We ran GLLB-SC on Hg2Zn4S3Se3 [No. 156] (ε = +2% along [0001], all other strain components zero) and found that its calculated band gap is 1.2 eV.
We ran M06-2X on NaS [No. 160] (same cell size and shape as NaSe) and found that its calculated band gap is 4.3 eV.
We ran r2SCAN on Mo3WIr2Cu2 [C222] and found that its calculated band gap is 0.0 eV.
We ran optB86b-vdW on CaAg2 [No. 74] and found that its calculated band gap is 0.0 eV.
We ran revM11 on Mg5ZnO6 [P-3m1] (+2.25% biaxial strain in the (0001) plane) and found that its calculated band gap is 11.2 eV.
We ran PBEsol on MgCd2ZnS4 [No. 6] and found that its calculated band gap is 1.7 eV.
When In2Se5S [No. 1] is calculated with M08-HX, the calculated band gap is 3.7 eV.
We ran rMS-RPBEl on Ti2NbSi2 [No. 127] and found that its calculated band gap is 0.0 eV.
When MgCd2HgTe4 [No. 111] (2 GPa) is calculated with HSE06, the calculated band gap is 1.6 eV.
We ran HSE06 on Li2TlRhO4 [No. 10] and found that its calculated band gap is 2.3 eV.
When hexagonal Mg3BN3 (ε = +3% along [1-100], all other strain components zero) is calculated with HSE06, the calculated band gap is 2.3 eV.
We ran HSE06 on Li2Sr2PAs [P-6m2] and found that its calculated band gap is 2.0 eV.
When FrLiHgS2 [No. 119] ([110], [001] shear strain component = +2.25%) is calculated with HSE06, the calculated band gap is 2.1 eV.
We ran HISS on CaInAlGe2 [No. 156] (same cell size and shape as SrInAlGe2) and found that its calculated band gap is 0.0 eV.
We ran r2SCAN on CsK3Cl4 [No. 65] (biaxially strained by +4.5% in the (010) plane) and found that its calculated band gap is 5.3 eV.
When In4AlAsN2Sb2 [Cm] is calculated with GAM, the calculated band gap is 0.0 eV.
When Mg2RuCd [No. 44] is calculated with WC, the calculated band gap is 0.0 eV.
We ran HSE06 on InAlSb2 [No. 115] ((001) plane strained biaxially by +2%, remaining dimensions unchanged) and found that its calculated band gap is 0.9 eV.
We ran HISS on SrCuGa [No. 129] and found that its calculated band gap is 0.0 eV.
We ran M06-HF on CsK3Au2Bi2 [Pm] and found that its calculated band gap is 5.3 eV.
Experiment gives unstrained AgAlO2 (β, cristobalite type) a band gap of 2.95 eV. When 2H-AgAlO2 (biaxially strained by -1.5% in the (11-20) plane) is calculated with AM05, the calculated band gap is 1.7 eV.
When TaPdGe [No. 187] is calculated with r2SCAN, the calculated band gap is 0.0 eV.
We ran SCAN0 on LiYS2 [No. 164] and found that its calculated band gap is 3.9 eV.
We ran DSH on Ba4AsI5 [No. 12] and found that its calculated band gap is 3.3 eV.